Simulation summary

reaction HCOOH* → HCO* + OH* on Ru(0001) precovered with 1.9 (EtCp) per nm², 1.59 nm² cell / harmonic transition-state theory on r2SCAN+rVV10//rev-vdW-DF2 (remark: the same calculation in rev-vdW-DF2 missed its lab check on clean surfaces' barriers; any barrier to entering the layer is left out) / log10 of the reaction probability per collision from the gas (300 °C, if the layer doesn't block it): 0.0
isolated Bi adatom on an unsupported InSe monolayer / HSE06 (remark: lacks dispersion, which matters here; not checked against measurements) / formation energy when neutral (from solid Bi): 2.23 eV